a-InGaZnO (In:Ga:Zn = 2:3:1), O atom (bonded to 1 In, 1 Ga and 1 Zn; 3.73 Å from the defect) at an O vacancy holding one H (charge -1; as H on metal; the missing O was bonded to 2 In, 1 Ga and 1 Zn; nearest metals In at 1.7 Å, Zn at 2.2 Å, Ga at 2.3 Å, In at 3.1 Å and Ga at 3.4 Å)
functional: DFT-r2SCAN
remark: such values missed their lab check; a learned potential made the glass; it may ionize in a larger cell; metals trap two of the electrons, and in HSE06 such forms are almost never as stable as charge +1
nuclear quadrupole coupling constant C_Q of ¹⁷O: 3.19 MHz
asymmetry parameter of the nuclear quadrupole interaction: 0.70

amorphous indium zinc oxide with an atomic In:Zn ratio of 1:2, O atom (bonded to 1 In and 3 Zn; to 1 In and 4 Zn without the defect; 3.54 Å from the defect) at an O vacancy holding one H (charge +1; as H on metal; the missing O was bonded to 4 Zn; nearest metals Zn at 1.9 Å, Zn at 1.9 Å, Zn at 2.4 Å, Zn at 3.1 Å and Zn at 3.2 Å)
functional: HSE06 on r2SCAN geometries
remark: such values missed their lab check; a learned potential made the glass
nuclear quadrupole coupling constant C_Q of ¹⁷O: -2.31 MHz